First-principles data

* Si, pair made of substitutional Zn and substitutional Sn, total magnetic moment 1 μB for q = -1 and 0 μB for q = -2: HSE (remark: such values missed their lab check) photoluminescence linewidth at 0 K for recombination of a valence-band hole with the defect in charge state -2 0.13 eV
* m-HfO2, pair made of Hf-site La and O-site C, O site surrounded by 4 Hf atoms averaging 2.20 Å away, m_tot(q = -1) = 0 μB, m_tot(q = -2) = 1 μB, q = -1 not in its ground-state configuration: r²SCAN (remark: a lower electronic state was found; the host also self-traps holes; such values missed their lab check) photoluminescence linewidth at 0 K for recombination of a valence-band hole with the defect in charge state -2 0.44 eV
* GaAs, Ga-site Bi, total magnetic moment 0 μB for q = +2 and 1 μB for q = +1: r²SCAN (remark: such values missed their lab check) spectral width of the emission at T = 0 K (e⁻ capture, initial q = +2) 0.12 eV
* beta-SiC, Si-site Mo, total magnetic moment 1 μB for q = +1 and 2 μB for q = 0: HISS (remark: such values missed their lab check) spectral width of the emission at T = 0 K (e⁻ capture, initial q = +1) 0.42 eV, photoluminescence linewidth at 0 K for recombination of a valence-band hole with the defect in charge state 0 0.42 eV
* beta-Si3N4, Si-site C, total magnetic moment 1 μB for q = -3 and 0 μB for q = -4: HSE (remark: one charge is never the lowest (negative U); it has rearranged away from the named sites; the same atoms are lower as another defect; an unsure charge correction; such values missed their lab check) photoluminescence linewidth at 0 K for recombination of a valence-band hole with the defect in charge state -4 0.63 eV
* beta-Ga2O3 (space group C2/m), N on O's site next to a vacancy of O, on the O site with 3 Ga neighbours at a mean 1.91 Å and the O site with 4 Ga neighbours at a mean 2.01 Å, net spin 1 μB at charge 0 and 0 μB at charge -1, in a metastable form at charge -1: HSE (remark: one charge is never the lowest (negative U); the host also self-traps holes; such values missed their lab check) photoluminescence linewidth at 0 K for recombination of a valence-band hole with the defect in charge state -1 0.51 eV
* GaN, pair made of a Ga vacancy and Ga-site Be, spin magnetic moments of 3 and 2 μB in charge states -1 and -2, respectively, metastable in charge state -2: HSE (remark: the spin is unsure; such values missed their lab check) spectral width of the emission at T = 0 K (e⁻ capture, initial q = -1) 0.31 eV, photoluminescence linewidth at 0 K for recombination of a valence-band hole with the defect in charge state -2 0.34 eV
* C (space group Fd-3m), Rh on C's site, net spin 1 μB at charge 0 and 0 μB at charge -1: HISS (remark: the spin is unsure; such values missed their lab check) photoluminescence linewidth at 0 K for recombination of a valence-band hole with the defect in charge state -1 0.25 eV
* AlN, Al-site Co, total magnetic moment 5 μB for q = +1 and 4 μB for q = 0: r²SCAN (remark: such values missed their lab check) spectral width of the emission at T = 0 K (e⁻ capture, initial q = +1) 0.52 eV
* α-Al2O3 (space group R-3c, no. 167), pair made of an O vacancy and Al-site Ge, total magnetic moment 1 μB for q = +2 and 0 μB for q = +1: HSE (remark: one charge is never the lowest (negative U); such values missed their lab check) spectral width of the emission at T = 0 K (e⁻ capture, initial q = +2) 0.65 eV
* anatase (TiO2), Ti-site Cr, total magnetic moment 1 μB for q = +1 and 2 μB for q = 0: HISS (remark: such values missed their lab check) spectral width of the emission at T = 0 K (e⁻ capture, initial q = +1) 0.61 eV
* MgO, O-site C, total magnetic moment 1 μB for q = -1 and 0 μB for q = -2: HISS (remark: such values missed their lab check) spectral width of the emission at T = 0 K (e⁻ capture, initial q = -1) 0.70 eV, photoluminescence linewidth at 0 K for recombination of a valence-band hole with the defect in charge state -2 0.70 eV
* alpha-quartz SiO2 (space group P3221), Zr on Si's site next to a vacancy of O, net spin 1 μB at charge +1 and 0 μB at charge 0: DD-r²SCAN (remark: one charge is never the lowest (negative U); such values missed their lab check) spectral width of the emission at T = 0 K (e⁻ capture, initial q = +1) 0.71 eV, photoluminescence linewidth at 0 K for recombination of a valence-band hole with the defect in charge state 0 0.70 eV
* monoclinic ZrO2 (space group P21/c, no. 14), Zr-site Au, spin magnetic moments of 1 and 0 μB in charge states -2 and -3, respectively, metastable in charge state -3: HSE (remark: the host also self-traps holes; such values missed their lab check) photoluminescence linewidth at 0 K for recombination of a valence-band hole with the defect in charge state -3 0.50 eV